Formula & Space group & Case & Theory & Result & lab value \\
\hline
Cu2HgSiS2Te2 & Fmm2 & - & HSE06 & lattice constant a 8.264 Å; lattice constant b 8.372 Å; lattice constant c 11.03 Å; density 5.876 g/cm³; mean distance to the nearest neighbour 2.360 Å; mean distance from S to its 3 nearest neighbours 2.287 Å & - \\
Li2FeAlO4 (lithium iron aluminum oxide) & Pmn21, #31 & S_O (site 2 of 3), 1 in 16 & PBEsol & lattice constant a 6.204 Å; lattice constant b 5.556 Å; lattice constant c 5.039 Å; mean distance from the doped site to its 4 nearest neighbours 2.243 Å; change in volume per atom 3.659 % & - \\
intermetallic Ti2TaMoAl8 & Pmm2, #25 & Fe_Al (site 3 of 8), 1 in 16 & PBEsol & lattice constant a 3.820 Å; lattice constant b 3.980 Å; lattice constant c 12.01 Å; mean distance from the doped site to its 12 nearest neighbours 2.752 Å; change in volume per atom -1.401 % & - \\
bridgmanite (magnesium metasilicate) & Pnma, #62 & Sn_Si, 12.5% Sn & HSE06 & lattice constant a 4.997 Å; lattice constant b 7.008 Å; lattice constant c 4.826 Å; mean distance from the doped site to its 6 nearest neighbours 1.989 Å; change in volume per atom 4.536 % & - \\
K4H4Se2Mo5O23 & C2 & N substituting for O (site 1 of 24), 1 in 46 & PBEsol & lattice constant a 19.57 Å; lattice constant b 10.17 Å; lattice constant c 11.79 Å; mean distance from the doped site to its 2 nearest neighbours 1.042 Å; change in volume per atom 0.535 % & - \\
intermetallic Pt7Cu & Fm-3m, #225 & Rh_Cu, 1 in 4 & r2SCAN & lattice constant a 7.817 Å; mean distance from the doped site to its 12 nearest neighbours 2.778 Å; change in volume per atom 0.443 % & - \\
Gd2Ni12As7 (gadolinium nickel arsenide) & P-6, #174 & Lu_Gd (15-fold site), 1 in 4 & PBEsol & lattice constant a 9.238 Å; lattice constant c 3.785 Å; mean distance from the doped site to its 15 nearest neighbours 3.010 Å; change in volume per atom -0.421 % & - \\
intermetallic Lu3Pd4 & R-3, #148 & Cu_Pd (site 2 of 3), 1 in 16 & r2SCAN & lattice constant a 12.91 Å; lattice constant c 5.612 Å; mean distance from the doped site to its 8 nearest neighbours 2.900 Å; change in volume per atom -0.158 % & - \\
Al6Ga4P5Sb5 & Cm, #8 & - & HSE06 & lattice constant a 33.64 Å; lattice constant b 4.117 Å; lattice constant c 7.122 Å; β of the conventional cell 94.07 ° & - \\
Ag2MgSiTe4 & I-42m, #121 & - & r2SCAN & lattice constant a 6.314 Å; lattice constant c 12.56 Å & - \\
intermetallic CaHfIr & P4/nmm, #129 & Ta_Hf, 1 in 8 & r2SCAN & lattice constant a 4.503 Å; lattice constant c 7.192 Å; mean distance from the doped site to its 4 nearest neighbours 2.565 Å; change in volume per atom -0.475 % & - \\
Co3Si (cobalt silicide) & Cmcm, #63 & - & PBEsol & lattice constant a 6.192 Å; lattice constant b 7.332 Å; lattice constant c 3.641 Å; density 8.232 g/cm³; mean distance to the nearest neighbour 2.312 Å; shortest distance between two atoms 2.297 Å & - \\
Al2NiCoIr2Zr2 & P-4m2, #115 & Cu_Ni, 1 in 4 & r2SCAN & lattice constant a 4.410 Å; lattice constant c 6.247 Å; mean distance from the doped site to its 8 nearest neighbours 2.715 Å; change in volume per atom 0.381 % & - \\
PbSe2 (lead diselenide) & I4/mcm, #140 & Hf_Pb, 1 in 8 & r2SCAN & lattice constant a 6.425 Å; lattice constant c 7.673 Å; mean distance from the doped site to its 8 nearest neighbours 2.818 Å; change in volume per atom -3.248 % & - \\
Hf2PS2 & C2/m, #12 & - & r2SCAN+D3(BJ) & lattice constant a 6.279 Å; lattice constant b 3.626 Å; lattice constant c 9.116 Å; density 7.433 g/cm³; mean distance to the nearest neighbour 2.545 Å; mean distance from S to its 3 nearest neighbours 2.531 Å & - \\
ZrHfGe2O8 & Pm, #6 & - & HSE06 & lattice constant a 4.593 Å; lattice constant b 3.076 Å; lattice constant c 9.293 Å & - \\
Sr8In2P & P-1 & - & r2SCAN & lattice constant a 4.434 Å; lattice constant b 9.193 Å; lattice constant c 12.49 Å & - \\
Fr2Se & - & (110) film, about 15 Å thick & PBEsol & lattice constant a 5.962 Å; lattice constant b 8.431 Å; mean distance to the nearest neighbour 3.594 Å; height between the outermost atoms 12.03 Å & - \\
intermetallic RuRh4 & C2/m, #12 & - & r2SCAN & lattice constant a 8.491 Å; lattice constant b 3.791 Å; lattice constant c 6.004 Å & - \\
Hf5Ga2C3 (hafnium gallium carbide) & P-1, #2 & - & PBEsol & lattice constant a 3.262 Å; lattice constant b 3.262 Å; lattice constant c 16.61 Å & - \\
NbHf2Se3Te3 & P1, #1 & - & r2SCAN+D3(BJ) & lattice constant a 3.755 Å; lattice constant b 7.585 Å; lattice constant c 9.302 Å; density 7.322 g/cm³; mean distance to the nearest neighbour 2.697 Å; mean distance from Nb to its 6 nearest neighbours 2.722 Å & - \\
GeAs2Te4 & R-3m, #166 & S_Ge, 1 in 4 & r2SCAN+rVV10 & lattice constant a 4.094 Å; lattice constant c 38.95 Å; mean distance from the doped site to its 6 nearest neighbours 2.942 Å; change in volume per atom -3.015 % & - \\
SnSi3 & P-4m2 & Bi substituting for Sn (site 2 of 2), 1 in 6 & r2SCAN & lattice constant a 4.041 Å; lattice constant c 17.36 Å; mean distance from the doped site to its 4 nearest neighbours 2.694 Å; change in volume per atom 0.780 % & - \\
intermetallic MgAg8Sn2 & C2/m, #12 & - & r2SCAN & lattice constant a 15.41 Å; lattice constant b 4.144 Å; lattice constant c 6.648 Å; density 9.124 g/cm³; mean distance to the nearest neighbour 2.885 Å; β of the conventional cell 105.3 ° & - \\
intermetallic Ru2PtGa3 & P4/mmm, #123 & - & r2SCAN & lattice constant a 3.047 Å; lattice constant c 8.950 Å & - \\
Ba2InTaO6 (barium indium tantalate) & Fm-3m, #225 & Ca_Ba, 25% Ca & HSE06 & lattice constant a 8.221 Å; mean distance from the doped site to its 12 nearest neighbours 2.886 Å; change in volume per atom -2.480 % & - \\
MgP4 (magnesium tetraphosphide) & P-1, #2 & - & r2SCAN & lattice constant a 5.104 Å; lattice constant b 5.175 Å; lattice constant c 7.560 Å & - \\
CaLu2O4 (calcium lutetium oxide) & Cmcm, #63 & - & r2SCAN & lattice constant a 3.241 Å; lattice constant b 10.78 Å; lattice constant c 10.77 Å; density 8.014 g/cm³; mean distance to the nearest neighbour 2.213 Å; mean distance from Lu to its 6 nearest neighbours 2.245 Å & CaLu2O4 (CaFe2O4 type, Pnma): density 8.09 g/cm³ (single crystal, X-ray diffraction) \\
HgP2 (mercury phosphide) & P63/mmc, #194 & - & r2SCAN & lattice constant a 3.278 Å; lattice constant c 15.23 Å & - \\
SiTe & R-3m & Al substituting for Si, 1 in 14 & r2SCAN+rVV10 & lattice constant a 3.853 Å; lattice constant c 24.24 Å; mean distance from the doped site to its 6 nearest neighbours 2.735 Å; change in volume per atom 0.880 % & - \\
intermetallic LaTa6Sn6 & P6/mmm, #191 & - & r2SCAN & lattice constant a 5.790 Å; lattice constant c 9.616 Å & - \\
IrAl3 & P63/mmc & Ta substituting for Ir, 12.5% Ta & r2SCAN & lattice constant a 4.285 Å; lattice constant c 7.864 Å; mean distance from the doped site to its 11 nearest neighbours 2.674 Å; change in volume per atom 2.239 % & - \\